Simulation summary

Compound; Symmetry; Case; Functional; Calculated minimum vertical band gap [eV]; experiment
GeSiO4; C2; -; LDA; 4.763; -
CaCdSbI; No. 25; external pressure of 1 GPa; HSE06@PBE; 1.944; -
GeSnO4; No. 14; -; r2SCAN; 1.915; -
InGaAl2N4; No. 111; -; GLLB-SC; 3.108; -
SnGeSSe; No. 6; -; GW (G0W0 from PBEsol); 1.257; -
ScGe2SbTe5; No. 156; -; HSE06; 0.663; -
Na3As-type Rb3Sb; -; uniaxial strain ε = -1.5% along [1-100]; PBE0@PBE; 1.439; Rb3Sb (cubic, Li3Bi type, Fm-3m): band gap 1.0 eV (p-type)
BaPb2Zr3O9; Amm2; +1% uniaxial strain along [100]; HSE06@PBE; 4.464; -